Simulation summary

## a-SiO2 surface, OH coverage 4.1 nm⁻², reaction O-H* + (O)2Si(SiCl3)Cl* → (O)3Si(SiCl3)* + HCl (later ligand exchange; following O-H* + Si2Cl6 → O-Si(SiCl3)Cl2* + HCl and then O-H* + O-Si(SiCl3)Cl2* → (O)2Si(SiCl3)Cl* + HCl; the grafted Si is bonded to two O of the surface; SiCl3 = trichlorosilyl), periodic surface cell, 1.45 nm²
ωB97M-V//r2SCAN+rVV10 with a CCSD(T) cluster correction results
remark: not checked against measurements; may be largely strain; one patch of a glass that a learned potential made
E_rxn to fully separated products: 2.00 eV
reaction energy, final state = products on the surface before desorption: 1.78 eV
product desorption energy: 0.22 eV

## reaction Ir(CH2CHCHCH2)(Cp)* → Ir(cyclo[CCHCHCHCH])(CH2CHCHCH2)* + H* on Ir(211)
rev-vdW-DF2 results
remark: this method puts whole depositions too far uphill
reaction energy at infinite separation of the adsorbed species: -1.86 eV

## surface dissociation step Ti(NH2)Br4* + * → Ti(NH2)Br3* + Br* on N/Ti-terminated TiN(100)
optB88-vdW//rev-vdW-DF2 results
remark: this method puts whole depositions too far uphill
reaction energy at infinite separation of the adsorbed species: -0.90 eV

## amorphous TiO2 with 4.1×10¹⁴ OH/cm², reaction O-H* + MoCl5 → O-MoCl4* + HCl at a full inhibitor layer of butanethiol (bound by BuSH + OH* → C4H9S* + H2O; 2.7 per nm²), simulation cell cross-section 1.46 nm²
r2SCAN+rVV10 results
remark: not checked against measurements; one patch of a glass that a learned potential made; other bonds change too
ΔE, separated reactants → separated products: 0.01 eV

## bare tungsten(110), reaction MoCl5 → MoCl5* (between the inhibitors) at a full inhibitor layer of iodoethane (bound by EtI → C2H4* + I* + ½ H2; 2.7 per nm²), simulation cell cross-section 1.48 nm²
r2SCAN+rVV10 results
remark: not checked against measurements; the inhibitors move aside, over an unknown barrier
reaction energy to the adsorbed products, relative to the separated reactants: -2.60 eV

## surface reaction Al(CH3)3(ads) + RuOF4(ads) → Al(CH3)3F(ads) + RuOF3(ads) on Ru(0001)
rev-vdW-DF2 results
remark: this method puts whole depositions too far uphill; a bond is so stretched that an adsorbate may be little more than its pieces; a pose with a barely broken bond is lower
reaction energy at infinite separation of the adsorbed species: -1.87 eV

## amorphous HfO2 with 6.7×10¹⁴ OH/cm², reaction O-H* + HfCp2Cl2 → O-Hf(C5H5)Cl2* + CpH (HfCp2Cl2 = dichlorobis(cyclopentadienyl)hafnium) at a full inhibitor layer of acetic acid (bound by AcOH + OH* → C2H3O2* + H2O; 6.7 per nm²), less one molecule per cell,, simulation cell cross-section 1.19 nm²
optB88-vdW//r2SCAN+rVV10 results
remark: not checked against measurements; a surface atom is drawn up, over an unknown barrier; one patch of a glass that a learned potential made
reaction energy to the adsorbed products, relative to the separated reactants: -1.29 eV
ΔE, separated reactants → separated products: -0.74 eV

## SiICH3* → CH3* + SiI* reaction on silicon-terminated PtSi(011) (axes b < a < c)
rev-vdW-DF2 results
remark: not checked against measurements
reaction energy at infinite separation of the adsorbed species: -0.49 eV

## H2* + Cl* → HCl* + H* over Rh(111) at an Cl precoverage of 4.0 per nm², cell cross-section 1.01 nm^2
optB88-vdW//rev-vdW-DF2 results
remark: not checked against measurements; an adsorbed state may be short-lived
reaction energy at infinite separation of the adsorbed species: 0.66 eV

## bare molybdenum(110), reaction SiMe3(NHSiMe3) → hmds* + H* (by N-H scission; SiMe3(NHSiMe3) = hexamethyldisilazane), simulation cell cross-section 1.12 nm²
r2SCAN+rVV10 results
remark: not checked against measurements
reaction energy to the adsorbed products, relative to the separated reactants: -1.67 eV

## otherwise hydrogen-terminated Si(001) 2x1 surface, reaction GeH2(g) → GeH2* (addition to dangling bonds; the Ge atom bridges the two sites) at the two atoms of one dimer (bare Si and bare Si), periodic surface cell, 2.36 nm²
HSE06-D3(BJ)//r2SCAN+rVV10 with a CCSD(T) cluster correction results
remark: not checked against measurements
reaction energy from separated reactants to product: -2.99 eV

## reaction cyclo[CH(SiI3)CHCHCHCH]* → cyclo[CH(SiI2)CHCHCHCH]* + I* on Si-terminated C49-TiSi2(021) (axes a < c < b)
optB88-vdW//rev-vdW-DF2 results
remark: not checked against measurements
reaction energy at infinite separation of the adsorbed species: -0.89 eV

## m-ZrO2(-111) hydroxylated with 4.5 bridging OH nm⁻², reaction O-H* + HfCl4 → O-HfCl3* + HCl at a full inhibitor layer of butylphosphonic acid (bound by BuPO3H2 + OH* → PC4H10O3* + H2O; 4.5 per nm²), less one molecule per cell,, simulation cell cross-section 1.33 nm²
rev-vdW-DF2//r2SCAN+rVV10 results
remark: not checked against measurements; other bonds change too; the reference layer relaxed to a lower form
reaction energy to the adsorbed products, relative to the separated reactants: 0.32 eV

## the reaction Al(CH2CHCH2)(CH3)* → Al(CH2CHCH2)* + CH3* on Al/Ni-terminated NiAl(110)
RPBE//rev-vdW-DF2 results
remark: this method puts whole depositions too far uphill
reaction energy at infinite separation of the adsorbed species: 0.53 eV

## amorphous Si3N4 with 4.3 NH2 and 4.3 NH per nm², carrying the product of Mo(C6H6)2 → Mo(C6H6)* + C6H6, reaction Mo(C6H6)* + H2 → MoH(C6H6)* + H* (with that H on an atom that held the fragment, with further changes of bonds), simulation cell cross-section 1.16 nm²
ωB97M-V//r2SCAN+rVV10 results
remark: not checked against measurements; its edge-sharing tetrahedra may be unusually reactive; one patch of a glass that a learned potential made; other bonds change too; the precursor's own reaction is doubtful; the slab has a lower form
reaction energy to the adsorbed products, relative to the separated reactants: 0.13 eV

## CH2CCHC_ads → CHCCHC_ads + H_ads on aluminum-terminated theta-phase CuAl2(001)
RPBE//rev-vdW-DF2 results
remark: not checked against measurements; the surface itself rearranges
reaction energy at infinite separation of the adsorbed species: 0.86 eV